Simulation summary

SCAN gives K4GaI5 in I4 a hole eff. mass (directional harmonic avg.) of 1.250 m_e. LMBJ predicts that Ag2ZnIn2Se4S in Cm has a hole eff. mass (directional harmonic avg.) of 0.741 m_e. DFT (LDA) gives Ga2AlPAs2 in Cm a hole eff. mass (directional harmonic avg.) of 0.190 m_e. DFT (PBEsol) predicts that SiCO4 in P1 (remark: doubtful) has a hole eff. mass (directional harmonic avg.) of 4.013 m_e.